First-principles data

La3MoO6 (R-3); r2SCAN+U; density: 6.12 g/cm³; energy above competing phases: 45 meV/atom
Cs2PtTe8Se8 (P-4b2); r2SCAN+rVV10; density: 5.44 g/cm³; energy above competing phases: 78 meV/atom; cohesive energy: 2.89 eV/atom
Nb2Fe2SnTe (P-4m2); r2SCAN+rVV10; density: 8.74 g/cm³; energy above competing phases: 85 meV/atom; cohesive energy: 5.06 eV/atom
CaZrO2 (P63/mmc); DFT-r2SCAN; density: 5.40 g/cm³; energy above competing phases: 99 meV/atom; cohesive energy: 6.34 eV/atom
HgGeSb2 (I-42d); r2SCAN+rVV10; density: 6.92 g/cm³; energy above competing phases: 97 meV/atom; cohesive energy: 2.50 eV/atom; states at Fermi level: 0.02 per eV per atom
Be5CO5 (Imm2); DFT-r2SCAN; density: 3.04 g/cm³; energy above competing phases: 240 meV/atom; cohesive energy: 6.18 eV/atom
MgVN2 (P2/c); DFT-r2SCAN; density: 4.56 g/cm³; energy above competing phases: 28 meV/atom; cohesive energy: 5.17 eV/atom
Ba2Re2O9 (P212121); DFT-PBEsol; density: 7.04 g/cm³; energy above competing phases: -22 meV/atom
strontium orthostannate (P42/ncm); DFT-r2SCAN; density: 5.71 g/cm³; energy above competing phases: -11 meV/atom; cohesive energy: 5.24 eV/atom
MnBe2As2 (P-3m1); DFT-r2SCAN; density: 4.74 g/cm³; cohesive energy: 3.57 eV/atom; states at Fermi level: 0.014 per eV per atom
Ni2GaGe (Pmm2), no spin; DFT-r2SCAN; density: 7.77 g/cm³; cohesive energy: 4.28 eV/atom; states at Fermi level: 0.582 per eV per atom
Y3Ag3Bi4 (P3m1), no spin; r2SCAN+rVV10; density: 8.47 g/cm³; cohesive energy: 3.79 eV/atom; states at Fermi level: 0.147 per eV per atom
Rb2ErCl5 (Pnma); r2SCAN+rVV10; density: 3.55 g/cm³; energy above competing phases: 8 meV/atom
Ti2Re (I4/mmm); DFT-r2SCAN; density: 9.73 g/cm³; energy above competing phases: 19 meV/atom; cohesive energy: 5.96 eV/atom; states at Fermi level: 0.55 per eV per atom
sodium tantalate (R3c); DFT-r2SCAN; density: 7.07 g/cm³; cohesive energy: 6.41 eV/atom; vs observed: NaTaO3 (perovskite type, Pnma): density 7.119 g/cm³ (X-ray cell volume)
CoCuAl3 (P-3m1); DFT-r2SCAN; density: 4.87 g/cm³; energy above competing phases: 6 meV/atom; cohesive energy: 4.25 eV/atom; states at Fermi level: 0.23 per eV per atom
NaSbSe2 (C2/c); DFT-r2SCAN; density: 4.59 g/cm³; energy above competing phases: -57 meV/atom; cohesive energy: 2.93 eV/atom; vs observed: NaSbSe2 (β, NaCl type, high-temperature modification, Fm-3m): density 4.68 g/cm³ (directly measured, not X-ray density)
CsWO3 (Pm-3m); DFT-r2SCAN; density: 9.13 g/cm³; energy above competing phases: 330 meV/atom; cohesive energy: 5.42 eV/atom; states at Fermi level: 0.22 per eV per atom
CaRhIn2 (Cmcm); DFT-r2SCAN; density: 6.97 g/cm³; energy above competing phases: -33 meV/atom; cohesive energy: 3.71 eV/atom; states at Fermi level: 0.46 per eV per atom
calcium imide (R3m); vdW-DF3-opt2; density: 2.75 g/cm³; energy above competing phases: 36 meV/atom
TiNb4MoSn2 (P-4m2); DFT-r2SCAN; density: 8.64 g/cm³; energy above competing phases: 36 meV/atom; cohesive energy: 5.54 eV/atom; states at Fermi level: 1.29 per eV per atom
ScTi6C3 (R-3m); DFT-r2SCAN; density: 4.29 g/cm³; energy above competing phases: 33 meV/atom; cohesive energy: 6.13 eV/atom; states at Fermi level: 0.65 per eV per atom
MgV2S4 (Pnnm); DFT-r2SCAN; density: 3.54 g/cm³; energy above competing phases: 101 meV/atom; cohesive energy: 4.53 eV/atom
CsZn2As2 (I4/mmm); DFT-r2SCAN; density: 5.35 g/cm³; energy above competing phases: 18 meV/atom; cohesive energy: 2.31 eV/atom; states at Fermi level: 0.27 per eV per atom
BeSiAs2 (P-4m2); DFT-r2SCAN; density: 4.10 g/cm³; energy above competing phases: 7 meV/atom; cohesive energy: 3.83 eV/atom
LuVWO6 (Pna21); r2SCAN+U; density: 8.23 g/cm³; energy above competing phases: -7 meV/atom
TiV2O4 (Pnma); r2SCAN+U; density: 4.41 g/cm³; energy above competing phases: 69 meV/atom
AgGaAl (P3m1); DFT-r2SCAN; density: 6.79 g/cm³; energy above competing phases: 35 meV/atom; cohesive energy: 3.09 eV/atom; states at Fermi level: 0.25 per eV per atom
LiCa5Mg9P9S (P3m1); DFT-HSE06; density: 2.30 g/cm³; energy above competing phases: 9 meV/atom
GaPSe4 (I-4); DFT-r2SCAN; density: 4.30 g/cm³; energy above competing phases: -34 meV/atom; cohesive energy: 3.09 eV/atom
FeSi-type ruthenium monosilicide; DFT-r2SCAN; density: 8.24 g/cm³; energy above competing phases: -77 meV/atom; cohesive energy: 6.14 eV/atom; vs observed: density 8.25 g/cm³ (FeSi type)
strontium disilicide (P42/mmc); DFT-r2SCAN; density: 3.46 g/cm³; energy above competing phases: 47 meV/atom; cohesive energy: 4.09 eV/atom; states at Fermi level: 0.25 per eV per atom; vs observed: SrSi2 (phase not stated): density 3.35 g/cm³ (cubic)